Zr substituting for La (9-fold site) in La8As5P (I-4) (1 in 16) was studied in DFT (LDA), where its density of states within about 0.4 eV of the Fermi level equals 0.839 states/eV per atom.